Calculated properties

LDA predicts that MoSiGe (P3212) has a G_H of 139.0 GPa, a Young's modulus E in the Hill approximation of 340.1 GPa, a highest Γ-point phonon frequency of the simulation cell of 361.3 cm^-1, a Poisson's ratio ν_H in the Hill approximation of 0.224, a polycrystalline P-wave velocity of 7.025 km s⁻¹ and a transverse wave speed c_T in a polycrystalline solid of 4.192 km s⁻¹.

MACE-MPA-0 (machine-learned potential) predicts that Hf2Sn (I4/mcm) has a G_H of 49.11 GPa, a Young's modulus E in the Hill approximation of 129.2 GPa, an elastic stiffness coefficient c11 of 171.8 GPa, an elastic stiffness coefficient c12 of 107.7 GPa, an elastic stiffness coefficient c13 of 74.81 GPa and an elastic stiffness coefficient c33 of 189.6 GPa.

PET-OMAD-S (machine-learned potential) predicts that Lu4SnC2Sb (P-6m2) has a G_H of 52.25 GPa, a Young's modulus E in the Hill approximation of 129.9 GPa, an elastic stiffness coefficient c11 of 153.1 GPa, an elastic stiffness coefficient c12 of 47.33 GPa, an elastic stiffness coefficient c13 of 50.21 GPa and an elastic stiffness coefficient c33 of 156.3 GPa.

PET-OMat-S (machine-learned potential) predicts that In5Al3As4Sb4 (R3m) has a G_H of 23.58 GPa, a Young's modulus E in the Hill approximation of 60.41 GPa, an elastic stiffness coefficient c11 of 80.60 GPa, an elastic stiffness coefficient c12 of 30.56 GPa, an elastic stiffness coefficient c13 of 25.08 GPa and an elastic stiffness coefficient c33 of 90.98 GPa.

SevenNet-0 (machine-learned potential) predicts that RbCsTe (P4/nmm) has a G_H of 3.72 GPa, a Young's modulus E in the Hill approximation of 9.21 GPa, an elastic stiffness coefficient c11 of 9.35 GPa, an elastic stiffness coefficient c12 of 7.09 GPa, an elastic stiffness coefficient c13 of 1.36 GPa and an elastic stiffness coefficient c33 of 14.49 GPa.

SevenNet-l3i5 (machine-learned potential) predicts that BaCaOS (P63mc) has a G_H of 16.55 GPa, a Young's modulus E in the Hill approximation of 44.36 GPa, an elastic stiffness coefficient c11 of 67.21 GPa, an elastic stiffness coefficient c12 of 31.70 GPa, an elastic stiffness coefficient c13 of 38.63 GPa and an elastic stiffness coefficient c33 of 63.22 GPa.

PET-OMat-S (machine-learned potential) gives SrPbFeNbO6 (F-43m) (remark: not the ground state) a G_H of 78.45 GPa, a Young's modulus E in the Hill approximation of 207.4 GPa, a highest Γ-point phonon frequency of the simulation cell of 871.6 cm^-1, a Poisson's ratio ν_H in the Hill approximation of 0.322, a polycrystalline P-wave velocity of 6.492 km s⁻¹ and a transverse wave speed c_T in a polycrystalline solid of 3.329 km s⁻¹.

AM05 gives Al2InGaAsSb3 (Amm2) a G_H of 27.23 GPa, a Young's modulus E in the Hill approximation of 69.10 GPa, a Poisson's ratio ν_H in the Hill approximation of 0.269, a Vickers hardness H_V from an empirical formula of 4.112 GPa, a polycrystalline P-wave velocity of 4.211 km s⁻¹ and a transverse wave speed c_T in a polycrystalline solid of 2.369 km s⁻¹.

PET-OMat-S (machine-learned potential) gives CaIn3 (Pm-3m) a G_H of 20.24 GPa, a Young's modulus E in the Hill approximation of 51.44 GPa, an elastic stiffness coefficient c11 of 68.78 GPa, an elastic stiffness coefficient c12 of 21.71 GPa, an elastic stiffness coefficient c44 of 18.30 GPa and a Poisson's ratio ν_H in the Hill approximation of 0.271.

Stillinger-Weber (force field) gives Cd5ZnTe4Se2 (Cm) a G_H of 23.31 GPa, a Young's modulus E in the Hill approximation of 60.24 GPa, a highest Γ-point phonon frequency of the simulation cell of 287.4 cm^-1, a Poisson's ratio ν_H in the Hill approximation of 0.292, a polycrystalline P-wave velocity of 3.693 km s⁻¹ and a transverse wave speed c_T in a polycrystalline solid of 2.001 km s⁻¹.

MACE-MPA-0 (machine-learned potential) gives Nb6GaBi (Pm-3) a G_H of 87.50 GPa, a Young's modulus E in the Hill approximation of 220.1 GPa, an elastic stiffness coefficient c11 of 280.7 GPa, an elastic stiffness coefficient c12 of 86.71 GPa, an elastic stiffness coefficient c44 of 81.67 GPa and a Poisson's ratio ν_H in the Hill approximation of 0.258.

PET-MAD-S 1.6 (machine-learned potential) predicts that SrInAlTeSe3 (Aem2) has a G_H of 16.10 GPa, a Young's modulus E in the Hill approximation of 40.71 GPa, a highest Γ-point phonon frequency of the simulation cell of 375.2 cm^-1, an E_mix (ref. SrInAlTe4 and SrInAlSe4, both P4/nbm) of 15.23 meV per atom, a Poisson's ratio ν_H in the Hill approximation of 0.264 and a polycrystalline P-wave velocity of 3.304 km s⁻¹.